surface reaction NH2NH_ads → NHNH_ads + H_ads on Ru(0001) with 9.8 × 10¹⁴ cm⁻² of preadsorbed F, slab area 1.02 × 10⁻¹⁴ cm² per cell / harmonic transition-state theory on rev-vdW-DF2 (remark: this method missed its lab check on clean surfaces' barriers) / log10 kf(200 °C) in s⁻¹: -5.2 / log10 kf(300 °C) in s⁻¹: -1.8 / log10 kf(400 °C) in s⁻¹: 0.6 / log10 of the backward rate constant in site⁻¹ s⁻¹ at 300 °C and unit coverages: 4.8
the reaction CNH2* → CNH* + H* on Mo(321) / harmonic transition-state theory on RPBE//rev-vdW-DF2 / log10 kf(200 °C) in s⁻¹: 5.2 / log10 kf(300 °C) in s⁻¹: 6.7 / log10 kf(400 °C) in s⁻¹: 7.8 / log10 of the backward rate constant in site⁻¹ s⁻¹ at 300 °C and unit coverages: -1.1